DFT results

We ran r2SCAN on HSE06 geometries on an Al atom occupying a Hf lattice site next to an Al atom occupying a Hf lattice site in o-hafnium oxide (space group Pca2_1) (charge -1, spin 1/2, about C1 symmetry, nucleus: O with 1 Al at 1.87 Å and 2 Hf at 2.15 to 2.26 Å, 2.85 Å from the atom with the most spin) (remark: this charge is never the stable one; the electron may be partly the host's own; in a test radical the isotropic part was over 25% off the all-electron value) and found that its isotropic ¹⁷O hyperfine coupling a is -8.43 MHz and its axial ¹⁷O hyperfine coupling b (A∥ = a + 2b) is -6.97 MHz.